Calculated properties

compound	space group	system	theory	remark	result
Al7 Li1	P4/mmm	-	anisotropic Eliashberg theory in r2SCAN	-	T_c (anisotropic Eliashberg, r2SCAN, any SOC correction included) 1.3 K
Bi2 Ca1 Mg4 Sn1	Amm2	-	HSE06 hybrid DFT	-	net spin moment 0.00 μ_B/atom
Ir1 Mn2 O6	P42/mnm	-	r2SCAN+U	-	net spin moment 0.56 μ_B/atom
zircon-type YAsO4	-	temperature: 300, mass of: As, mass: 31.0	Boltzmann equation in r2SCAN, with As's mass set to 31	-	wave-like tunneling fraction of the lattice thermal conductivity at 300 K from the Boltzmann transport equation in r2SCAN with the mass of one element altered 2.77 %; relative weight of four-phonon processes in the scattering of heat-conducting phonons at 300 K after changing the mass of one atomic species (r2SCAN Boltzmann transport) 7.3 %; phonon MFP at 50% κ_L accumulation at 300 K from the r2SCAN BTE with the atomic mass of one element modified 45.2 nm; κ_ph,a (300 K, r2SCAN BTE, modified mass for one atomic species) 11.83 W/(m K); b-direction κ_ph at 300 K from the Peierls–Boltzmann equation at the r²SCAN level, with one element assigned a different atomic mass 11.83 W/(m K); κ_ph ∥ c (300 K, phonon BTE, DFT-r2SCAN, modified mass for one element) 16.29 W/(m K)
Nd2 O9 Zr3	P-1	start: r²SCAN	GW (G0W0 from r2SCAN)	4f levels left out	calculated bandgap 5.63 eV
ordered Ga0.2Al0.8As	P3m1	-	HSE06 hybrid DFT	-	calculated minimum vertical gap between the valence and conduction bands 2.11 eV; calculated E_g (with SOC) 2.00 eV; mass density 4.00 g/cc; energy relative to competing phases 3 meV atom⁻¹
Ge1 Os2 Si2	Pbcn	-	r2SCAN meta-GGA	-	compression modulus 230 GPa
Au1 S2 Sc1	R-3m	-	r2SCAN meta-GGA	-	average volume per atom 22.8 A^3/atom